Ge-I, complex formed by a substitutional Al dopant and interstitial O (Al_Ge–Oᵢ), at the measured lattice, charge -1, atom: O with 1 Al at 1.69 Å and 1 Ge at 1.76 Å, part of the defect; PBEsol ΔSCF on r2SCAN geometries (remark: such values missed their lab check; one k-point can split like atoms by about 0.3 eV); O 1s core-level binding energy shift relative to interstitial O in charge state 0: -0.55 eV
amorphous In-Ga-Zn-O (In:Ga:Zn = 3:1:1), O atom (neighbours Ga at 1.89 Å (which has 4 O), Zn at 1.97 Å (3 O), Zn at 2.09 Å (5 O), In at 2.16 Å (5 O); 2.58 Å from the defect) at an O vacancy (charge +2; the missing O was bonded to 2 In and 2 Zn; nearest metals In at 2.2 Å, In at 2.3 Å, Zn at 2.4 Å, Zn at 2.8 Å and Zn at 3.0 Å); LAK ΔSCF on r2SCAN geometries (remark: not checked against measurements; a learned potential made the glass; without the cell's charged background, about 0.2 eV higher per unit of positive charge); core-electron binding energy shift ΔCEBE of O 1s from the O mean in the defect-free film: 1.04 eV
amorphous InGaZnO4 of low density (5.24 g/cm³), O atom (neighbours Ga at 1.85 Å (which has 4 O), In at 2.07 Å (5 O), Zn at 2.07 Å (5 O)), defect-free, quenched sample 2; r2SCAN ΔSCF (remark: not checked against measurements; a learned potential made the glass); core-electron binding energy shift ΔCEBE of O 1s from the O mean in the defect-free film: -0.31 eV
zincite (ZnO), complex formed by a Mg atom occupying a Zn lattice site and interstitial H (Mg_Zn–Hᵢ), charge +1, atom: O with 1 H at 0.97 Å, 1 Mg at 2.00 Å and 2 Zn at 2.06 to 2.07 Å, 1.0 Å from the defect; HSE06 ΔSCF on r2SCAN geometries (remark: such values missed their lab check); ΔEB(O 1s) relative to the perfect crystal: 2.56 eV
amorphous InGaZnO₄ capped with amorphous HfO₂, O atom (bonded to 1 H at 0.99 Å, 1 Zn at 1.99 Å and 1 Hf at 2.10 Å; bonded to the added H; 0.7 Å into the amorphous InGaZnO4 from the interface) at an O vacancy with added H (charge +3; 0.2 Å into the amorphous InGaZnO4 from the interface) in a stack; PBEsol ΔSCF on HSE06 geometries (remark: atoms' shifts narrowly missed their lab check; one small model of the interface; includes a wider rearrangement of the stack; atoms move off their sites; the passivant doesn't stay bonded at the defect); O 1s core-level shift relative to the same atom in the defect-free structure: 1.05 eV; contribution of initial-state effects to the oxygen 1s XPS shift compared with the same atom without the defect: 0.28 eV; final-state component of the O 1s CLS vs. the same atom in the defect-free cell: 0.77 eV
cation-terminated In₀.₅Ga₀.₅As(001)/Al₂O₃ heterostructure, O atom (bonded to 3 Al at 1.78 to 1.79 Å; 2.5 Å from the defect's centre; 5.7 Å into the amorphous Al2O3 from the interface) at an O vacancy (charge +2; 4.5 Å into the amorphous Al2O3 from the interface) in a stack; PBEsol ΔSCF on HSE06 geometries (remark: atoms' shifts narrowly missed their lab check; one small model of the interface; the alloy is an ordered stand-in); O 1s binding energy shift relative to the average inside the defect-free amorphous Al₂O₃: 1.53 eV; O 1s binding energy shift due to initial-state effects, relative to the line averaged over the interior of the amorphous Al₂O₃ before the defect is introduced: 1.43 eV; O 1s CLS, screening part (ref. mean line inside defect-free a-Al₂O₃): 0.10 eV
bare Si(100), with buckled dimers (p(2×2)), O atom (bonded to H and O, and to Si of the surface) of intact adsorbed H2O2, coverage 0.85 per nm²; r2SCAN ΔSCF on r2SCAN+rVV10 geometries (remark: not checked against measurements; at best metastable, as a reacted form is lower; less sure, as electrons probably drifted into a level that the hole pulls down); O 1s core-electron binding energy shift (ΔCEBE) from the O with bonded neighbours H and O in H₂O₂ vapour: -1.29 eV; final-state (screening) part of the O 1s shift (relative to O bonded to H and O in gaseous H2O2): -4.29 eV
clean Co(0001), O atom (bonded to C, and to 3 Co of the surface; accepting an H bond from O) of intact adsorbed acetylacetone (enol), coverage 1.19 per nm²; RPBE ΔSCF on r2SCAN+rVV10 geometries (remark: not checked against measurements); core-level O 1s binding-energy shift (relative to O bonded to C in gaseous Hacac, after adding the adsorbate-free surface's work function): -1.07 eV
a-InGaO (In:Ga = 1:1), O atom (neighbours In at 2.10 Å (which has 5 O), In at 2.22 Å (6 O), In at 2.30 Å (5 O), In at 2.35 Å (6 O); 2.99 Å from the defect) at an O vacancy holding one H (charge +1; as H on metal; the missing O was bonded to 2 In and 1 Ga; nearest metals In at 1.8 Å, In at 2.0 Å, Ga at 2.8 Å, In at 3.6 Å and Ga at 3.7 Å); r2SCAN ΔSCF (remark: not checked against measurements; a learned potential made the glass; includes a lasting rearrangement of the glass; without the cell's charged background, about 0.2 eV higher per unit of positive charge); core-electron binding energy shift ΔCEBE of O 1s from the O mean in the defect-free film: -0.21 eV
monoclinic HfO₂ [No. 14], complex formed by a Sn atom occupying a Hf lattice site and an O interstitial (Sn_Hf–Oᵢ), charge 0, on the O site with 3 Hf at 2.04 to 2.14 Å, atom: O with 1 O at 1.49 Å and 3 Hf at 2.17 to 2.88 Å, part of the defect; PBEsol ΔSCF on r2SCAN geometries (remark: such values missed their lab check); ΔEB(O 1s) relative to the perfect-crystal O site average: 1.78 eV
clean (001) face of TiSi₂ in the C54 structure, O atom (bonded to C, and to Si and Ti of the surface) of intact adsorbed HCOOH, coverage 0.64 per nm²; RPBE ΔSCF on r2SCAN+rVV10 geometries (remark: not checked against measurements; the thin slab distorts; the surface is metastable, as it has a lower form); BE(O 1s) + Φ(adsorbate-free surface) − BE(O 1s, O bonded to C in HCOOH gas): -3.06 eV
amorphous SiO2 with 4.1 Si-CH3 per nm², O atom (bonded to C and Si of the surface) of reacted atomic O (turned into CH3O (with CH3 from the slab, on Si)), coverage 0.69 per nm²; PBEsol ΔSCF on r2SCAN+rVV10 geometries (remark: not checked against measurements; one small patch, and a learned potential made the glass; other products may be lower); EB(O 1s) − EB(O 1s of O bonded to 2 H in gas-phase H₂O): -2.58 eV
amorphous Al₂O₃ capped with amorphous ZrO₂, O atom (bonded to 3 Al at 1.73 to 1.90 Å; 2.2 Å from the defect's centre; 2.0 Å into the amorphous Al2O3 from the interface) at interstitial H (charge -1; 2.0 Å into the amorphous Al2O3 from the interface) in a stack; r2SCAN ΔSCF on HSE06 geometries (remark: atoms' shifts narrowly missed their lab check; one small model of the interface; includes a wider rearrangement of the stack); O 1s core-level shift relative to the same atom in the defect-free structure: -0.68 eV
amorphous SiO₂ capped with amorphous La₂O₃, O atom (bonded to 4 La at 2.35 to 2.65 Å; 5.6 Å into the amorphous La2O3 from the interface) in a stack; PBEsol ΔSCF on HSE06 geometries (remark: atoms' shifts narrowly missed their lab check; one small model of the interface); O 1s core-level shift with respect to the mean binding energy in the a-La₂O₃ interior: 0.01 eV; O 1s XPS shift (initial-state part, referenced to the average peak position inside the amorphous La₂O₃ film): -0.04 eV; electronic relaxation contribution to the O 1s BE shift from the average over interior oxygen atoms of the amorphous La₂O₃: 0.05 eV
alpha-Al₂O₃, interstitial Mo (Moᵢ), charge 0, atom: O with 4 Al at 1.85 to 2.16 Å and 1 Mo at 2.19 Å, 2.2 Å from the defect; HSE06 ΔSCF on r2SCAN geometries (remark: such values missed their lab check); ΔEB(O 1s) relative to the perfect crystal: -0.32 eV
bixbyite In₂O₃, complex formed by a Ge atom occupying an In lattice site and a Si atom occupying an In lattice site (GeIn–SiIn), charge +2, on the In site with 6 O at 2.13 to 2.23 Å, atom: O with 1 Si at 1.69 Å and 2 In at 2.32 to 2.47 Å, 1.7 Å from the defect; HSE06 ΔSCF on r2SCAN geometries (remark: such values missed their lab check); ΔEB(O 1s) relative to the perfect crystal: 1.13 eV